Calculated properties

crystal & space group & method & remark & result \\
\hline
CsRb$_{2}$Bi$_{3}$Te$_{2}$SSe$_{3}$ & Cm & r²SCAN+D3(BJ)-ATM & doubtful: it includes the strain energy of another functional's geometry & energy of mixing ΔE$_{mix}$ (reference states: Cs$_{3}$Bi$_{3}$Te$_{2}$SSe$_{3}$ and Rb$_{3}$Bi$_{3}$Te$_{2}$SSe$_{3}$, both in space group Cm) 2.520 meV/atom \\
HfSnSSe$_{3}$ & P3m1 & optB88-vdW & doubtful: the gap is so narrow that the bands may be inverted & effective mass of electrons 0.40 m_0 \\